With r2SCAN, we obtain for Cr2BaTl2O8 (No. 166) a 3d-projected electron count per Cr site in the occupied bands of 3.9, a centre of gravity of the occupied Cr 3d states with respect to the top of the valence band of -3.87 eV, a 2p-projected electron count per O site in the occupied bands of 4.7 and a centre of gravity of the occupied O 2p states with respect to the top of the valence band of -2.32 eV.